crystal & system & method & remark & hole mass (harmonic mean over directions) [m_e] \\
\hline
β-gallium monosulfide & free-standing 2D crystal, 2-layer slab & DFT-LDA & doubtful & 4.037 \\